vdW-DF-cx gives h-BN in P63/mmc (+1% uniaxial strain along [1-100]) an E(ε) − E(0) of 2.273 meV per atom and a uniaxial stress (+ tensile, − compressive) of 8.225 GPa.
DFT (PBEsol) gives N5Sc4Y in No. 71 (under biaxial strain of +0.8% in the (001) plane) an E(ε) − E(0) of 1.985 meV per atom and an average of the two in-plane principal stresses (tension taken as positive) of 3.546 GPa.
DFT-LDA predicts that CaCdSn in No. 189 (+3.38% [11-20]/[1-100] shear strain) has an E(ε) − E(0) of 2.323 meV per atom and a τ_shear of 0.964 GPa.
rigid-ion Morse (force field) predicts that O6SnSr2Ti in No. 123 (-0.5% [100] uniaxial strain) has an E(ε) − E(0) of 0.247 meV per atom and a uniaxial stress (+ tensile, − compressive) of -1.250 GPa.
MACE-MPA-0 (machine-learned potential) predicts that GeO6SiTi in No. 3 (-3.6% [001] uniaxial strain) has an E(ε) − E(0) of 4.629 meV per atom and a uniaxial stress (+ tensile, − compressive) of -2.384 GPa.
DFT-LDA gives β-bismuth(I) iodide in No. 12 (+3% [100] uniaxial strain) an E(ε) − E(0) of 1.529 meV per atom and a uniaxial stress (+ tensile, − compressive) of 0.416 GPa.
Stillinger-Weber (force field) gives ordered Hg0.5Zn0.5S in No. 160 (under biaxial strain of -2.4% in the (11-20) plane) an E(ε) − E(0) of 11.33 meV per atom and an average of the two in-plane principal stresses (tension taken as positive) of -3.455 GPa.
DFT (PBEsol) gives FeB-type HfSi in Pnma (+1.5% biaxial strain in the (001) plane, other dimensions held) (remark: doubtful) an E(ε) − E(0) of 8.290 meV per atom.
PET-MAD-S 1.6+D3(BJ) (machine-learned potential) gives AlGaN3Y in No. 8 (-0.75% [001] uniaxial strain) an E(ε) − E(0) of 0.417 meV per atom and a uniaxial stress (+ tensile, − compressive) of -1.464 GPa.
SevenNet-l3i5 (machine-learned potential) predicts that ordered Al0.75Ga0.25As in No. 215 (under biaxial strain of +4.5% in the (111) plane, other dimensions fixed) has an E(ε) − E(0) of 41.85 meV per atom and an average of the two in-plane principal stresses (tension taken as positive) of 5.692 GPa.
Stillinger-Weber (force field) predicts that wurtzite zinc monoselenide (under biaxial strain of +2% in the (0001) plane, other dimensions fixed) has an E(ε) − E(0) of 8.408 meV per atom and an average of the two in-plane principal stresses (tension taken as positive) of 2.970 GPa.
DFT (PBE) predicts that ordered Sn0.2Si0.3Ge0.5 in No. 160 (+1.5% [0001] uniaxial strain) has an E(ε) − E(0) of 2.081 meV per atom and a uniaxial stress (+ tensile, − compressive) of 1.703 GPa.
SevenNet-0 (machine-learned potential) predicts that ordered Hf0.5Ti0.5O2 in No. 113 (under biaxial strain of +2.4% in the (001) plane) has an E(ε) − E(0) of 12.43 meV per atom and an average of the two in-plane principal stresses (tension taken as positive) of 6.823 GPa.
DFT (PBEsol) gives ordered Cd0.5Zn0.5S in No. 156 (-3.6% [1-100] uniaxial strain) an E(ε) − E(0) of 5.771 meV per atom and a uniaxial stress (+ tensile, − compressive) of -2.211 GPa.
GFN1-xTB (tight binding) predicts that C2TiV in No. 166 (under biaxial strain of +1% in the (11-20) plane) has an E(ε) − E(0) of 2.465 meV per atom and an average of the two in-plane principal stresses (tension taken as positive) of 4.151 GPa.
SevenNet-l3i5 (machine-learned potential) predicts that O4PtRu in No. 65 (+1% [010] uniaxial strain) has an E(ε) − E(0) of 1.155 meV per atom and a uniaxial stress (+ tensile, − compressive) of 3.286 GPa.